{"formula": "Sc₂MoAlGa₂", "sg": "C2/m", "xc": "PBEsol", "enthalpy of formation [eV/atom]": -0.48}
{"formula": "GeSi11C2", "sg": "R3m", "xc": "r2SCAN", "enthalpy of formation [eV/atom]": 0.26}